DFT results

Q: What does r2SCAN meta-GGA give for monoclinic FeSbTe [#14]?
A: The g(E_F) is 0.13 per eV per atom.

Task: estimate the r2SCAN meta-GGA result for orthorhombic ScZnGaAl [#47].
Answer: g(E_F) 0.27 per eV per atom

Q: What does r2SCAN meta-GGA give for CaAg3Zn2 [Cmcm]?
A: The g(E_F) is 0.37 per eV per atom.

Q: What does r2SCAN meta-GGA give for hexagonal Ca2Au3Zn6 [#189]?
A: The g(E_F) is 0.35 per eV per atom.